DFT results

r²SCAN+rVV10 predicts that an M-phase (P21/c) HfO2 (100) film with 3 layers of metal ions and vacuum on both sides (pristine surface) (remark: not checked against measurements; it may have no barrier to the lower form; only metastable) has an average bond length d_avg in cation layer 1 counted from the side where the vacuum level is higher of 2.077 Å, an average bond length d_avg in cation layer 2 counted from the side where the vacuum level is higher of 2.122 Å and an average bond length d_avg in cation layer 3 counted from the side where the vacuum level is higher of 2.016 Å.
HSE06 (partly with r²SCAN force constants) + T-matrix and Boltzmann transport predicts that H on P's site in zinc-blende BP (space group F-43m) (neutral, H relaxed off the site, 1e20 defects/cm³) (remark: the same calculation in r2SCAN missed its lab check; from a small supercell, whose images affect the defect strongly) has an average defect scattering rate of 1.5 THz phonons from mass contrast alone of 0.030 ns⁻¹, an average defect scattering rate of 2 THz phonons from mass contrast alone of 0.093 ns⁻¹, an average defect scattering rate of 3 THz phonons from mass contrast alone of 0.45 ns⁻¹, an average defect scattering rate of 4 THz phonons from mass contrast alone of 1.4 ns⁻¹, an average defect scattering rate of 6 THz phonons from mass contrast alone of 6.6 ns⁻¹ and an average defect scattering rate of 8 THz phonons from mass contrast alone of 26 ns⁻¹.
ωB97X-D3(BJ) predicts that the bimolecular gas-phase abstraction step OH + SiH3CH3 → H2O + SiH2CH3 has a distance between the newly bonded O and H atoms in the second product of 0.96 Å, an O-H Mayer BO (bond formed, product 2) of 1.00 and a Hirshfeld charge of the oxygen atom in the second product of -0.33 e.
DD-PBE0 on r²SCAN geometries gives interstitially incorporated Ru in amorphous HfO2 (net charge +4, Fermi energy at midgap, cell average over ground-state sites) (remark: not checked against measurements; a learned potential made the glass) a formation energy with μ_Ru set to the energy of an isolated Ru atom of -1.79 eV.
transition-state theory on r²SCAN+rVV10 (no better than guessing on published processes) predicts that the initial uptake of (cyclopentadienyl)tris(dimethylamido)hafnium after the inhibitor butanal (100 Pa; a full layer wherever it stays) on bare W(110) as against amorphous SiO2 with 4.1 × 10¹⁴ OH/cm² (under 10 Pa of precursor) (remark: this method missed its lab check on sticking probabilities; first steps on ideal surfaces, not a film's selectivity; one patch of a glass that a learned potential made; the slab has a lower form; this approach missed its lab check on selectivity; uptake on W(110) may be too low) has a decadic logarithm of the uptake rate ratio r(W(110))/r(SiO2) at 150 °C of -25.2, a decadic logarithm of the uptake rate ratio r(W(110))/r(SiO2) at 250 °C of -22.5 and a decadic logarithm of the uptake rate ratio r(W(110))/r(SiO2) at 350 °C of -20.6.
r²SCAN gives interstitial H near the interface of HfO2 on In-terminated InP(001) (1.5 Å into the InP from interface 2, the lower cation-terminated (001) face of InP against HfO2, bonded to 1 P at charge +1, bonded to 1 P at charge -1) (remark: one site in one model; one charge is only metastable; a charge may be bound only by the small cell; the same calculation in HSE06 missed its lab check) an E(+1/0) − E_V, with E_V of InP of 1.51 eV and an E(0/-1) − E_V, with E_V of InP of 1.35 eV.
r²SCAN + spin-orbit coupling predicts that pyrite-type PtBi2 (space group Pa-3) (r2SCAN structure) (remark: without dispersion, so weakly bound layers or chains may lie too far apart) has an areal ballistic conductance for transport normal to the (001) plane of 0.131 ×10¹⁵ S/m², an areal ballistic conductance for transport normal to the (110) plane of 0.127 ×10¹⁵ S/m² and an areal ballistic conductance for transport normal to the (111) plane of 0.127 ×10¹⁵ S/m².
HSE06 predicts that a Ge dangling bond (backed by three Ge) near the interface of GeO2 on Ge(001) (model 2) (2.3 Å into the Ge from interface 1) (remark: one site in one model; this method missed its lab check) has a Fermi-contact term A_iso for Ge-73, atom of highest spin density, q = 0 of -139.3 MHz.
r²SCAN+rVV10 predicts that the band of the Si-H stretch of SiH bonded to Ge and two Si (one mode per cell) at the reacting site before the step Cl* + H* → HCl(g) (at two bonded surface atoms (Si-Cl and Ge-H)) on Si(110) with adsorbed H covering the rest of the surface (1.3 nm² surface cell) has a mean bond length ⟨r⟩ of the stretching bonds of 1.493 Å and a Cartesian force constant of the bonded pair projected onto the bond axis of 16.0 eV/Å².
r²SCAN gives β-Ga2O3 (C2/m) with W on 1.67% of the Ga sites (6.3×10²⁰ cm⁻³) (periodic array of neutral dopants, site beside 6 O, at the undoped r2SCAN lattice, site symmetry m, no spin-orbit coupling) (remark: not checked against measurements; dopant states pin the Fermi level, so the carrier count is an estimate) a calculated mean energy of the majority-spin W d level in the gap (above the valence band edge) of 2.82 eV, a calculated bottom of the majority-spin W d level in the gap (above the valence band edge) of 2.80 eV, a calculated top of the majority-spin W d level in the gap (above the valence band edge) of 2.82 eV, a filling of the majority-spin W d level in the gap of 100 % and a share on W of the majority-spin W d level in the gap of 79 %.
PBEsol on r²SCAN+rVV10 geometries predicts that the short-circuited WN(0001)/Pca2_1-HfO2(111)/WN(0001) heterostructure with each electrode terminated by its N plane (single-domain slab with 6 cation planes, WN in the NiAs structure strained to fit it, atomically abrupt interfaces, polarization measured from the cubic fluorite structure) (remark: not checked against measurements; the electrode is strained by up to 5.0%; an electrode reconstructed) has an out-of-plane E-field in the film (negative if depolarizing) of 5.5 MV/cm.
one-shot HSE06 on r²SCAN+rVV10 orbitals and geometries predicts that a vacuum-separated HfO2 (101) slab containing 6 cation planes and constructed from the tetragonal structure (space group P42/nmc) (2 Sm on Hf sites and 1 O vacancy per 45 Å² cell, dopants in the innermost layers, clean surfaces, indices of the 3.6 × 3.6 × 5.2 Å bulk cell) (remark: not checked against measurements; the doped film is only metastable) has a solution energy (taking up bixbyite Sm2O3 and giving off monoclinic HfO2) of -0.206 eV per Sm.